Calculated properties

Compound; Case; Theory; Remark; Lower limit of log10 of the uptake rate on WC(0001) over that on SiO2 (250 °C); Lower limit of log10 of the uptake rate on WC(0001) over that on SiO2 (350 °C); Upper limit of log10 of the uptake rate on WC(0001) over that on SiO2 (250 °C); Upper limit of log10 of the uptake rate on WC(0001) over that on SiO2 (350 °C)
bare WC(0001), ending in W versus amorphous SiO2 with 4.1 OH per nm²; initial uptake of tricarbonyl(trimethylenemethane)ruthenium with no inhibitor, precursor at 10 Pa; transition-state theory on r2SCAN+rVV10 (no better than guessing on published processes); "this method missed its lab check on sticking probabilities; first steps on ideal surfaces, not a film's selectivity; one patch of a glass that a learned potential made; the limits are for a further step that takes 1 s or no time; the reference surface relaxed to a lower form; the slab has a lower form; this approach missed its lab check on selectivity; uptake on WC(0001) may be too high"; 7.3; 7.0; 8.8; 10.3